DFT results

## Ge1 N8 Si5 (space group #6)
RPBE results
calculated widest gap near the Fermi level: 4.120 eV
calculated gap between filled and empty levels: 4.120 eV